Q: What does LDA give for Ti substituting for Bi (next to 3 Bi) in Bi3Te2S in P-3m1 (1 in 18) (remark: doubtful: it includes the strain energy of another functional's geometry)?
A: The substitution energy is 1.16 eV.